Calculated properties

At the r2SCAN with half a core hole level, an O atom (of a hydroxyl; neighbours Zn at 2.00 Å (which has 4 O), In at 2.18 Å (6 O), In at 2.26 Å (6 O); H at 1.011 Å; 1.01 Å from the defect) at interstitial H (charge +1; as a hydroxyl; nearest metals Zn at 2.3 Å, In at 2.6 Å, In at 2.7 Å, In at 2.8 Å and In at 2.8 Å) in indium zinc oxide (amorphous, 2 In per 1 Zn) (1 eV broadening, energies calibrated against the measured ZnO peak) (remark: such values missed their lab check; a learned potential made the glass) shows an O K-edge XANES onset energy at σ = 0.25 Mb of 533.56 eV, an O K-edge XAS centroid (528–548 eV) of 540.23 eV, an O K-edge XANES peak energy (peak 1 of 2) of 537.5 eV and an absorption peak position E_peak at the O K edge (peak 2 of 2) of 541.7 eV.

At the LAK with a full core hole on r2SCAN geometries level, an O atom (of a hydroxyl; neighbours Zn at 2.00 Å (which has 4 O), Zn at 2.04 Å (4 O), In at 2.46 Å (6 O); H at 0.995 Å; 1.0 Å from the defect) at interstitial H (charge +1; as a hydroxyl; nearest metals Zn at 2.5 Å, Zn at 2.5 Å, Zn at 2.6 Å, In at 2.7 Å and In at 3.2 Å) in amorphous In-Ga-Zn oxide (In:Ga:Zn = 2:1:3) (1 eV broadening, energy scale calibrated to ZnO's measured peak) (remark: such values missed their lab check; a learned potential made the glass; includes a lasting rearrangement of the glass) shows an O K-edge XANES onset energy at σ = 0.25 Mb of 533.53 eV, an O K-edge XAS centroid (528–548 eV) of 539.17 eV, an O K-edge XANES peak energy (peak 1 of 2) of 535.8 eV and an absorption peak position E_peak at the O K edge (peak 2 of 2) of 539.1 eV.

At the LAK with a full core hole on r2SCAN geometries level, an O atom (neighbours Zn at 1.96 Å (which has 4 O), In at 2.12 Å (5 O), In at 2.20 Å (6 O), In at 2.24 Å (5 O)) in amorphous indium gallium zinc oxide with an atomic ratio of In:Ga:Zn = 4:1:1 (lower-energy rearrangement of defect-free quenched sample 5, with a broadening of 1 eV, photon energies calibrated to the peak measured for ZnO) (remark: such values missed their lab check; a learned potential made the glass) shows an O K-edge XANES onset energy at σ = 0.25 Mb of 531.89 eV, an O K-edge XAS centroid (528–548 eV) of 538.24 eV, an O K-edge XANES peak energy (peak 1 of 2) of 533.4 eV and an absorption peak position E_peak at the O K edge (peak 2 of 2) of 537.8 eV.

According to r2SCAN with half a core hole, an O atom (neighbours Zn at 1.81 Å (which has 3 O), Ga at 1.84 Å (4 O), In at 2.07 Å (4 O); 2.31 Å from the defect) at an O vacancy (charge +2; the missing O was bonded to 2 In and 2 Zn; nearest metals In at 2.4 Å, Zn at 2.4 Å, Zn at 2.5 Å, In at 2.7 Å and Ga at 3.4 Å) in amorphous InGaZnO4 of low density (5.24 g/cm³) (1 eV broadening, energy scale calibrated to ZnO's measured peak) (remark: such values missed their lab check; a learned potential made the glass) has an O K-edge XANES onset energy at σ = 0.25 Mb of 532.53 eV, an O K-edge XAS centroid (528–548 eV) of 539.04 eV, an O K-edge XANES peak energy (peak 1 of 2) of 536.6 eV and an absorption peak position E_peak at the O K edge (peak 2 of 2) of 546.8 eV.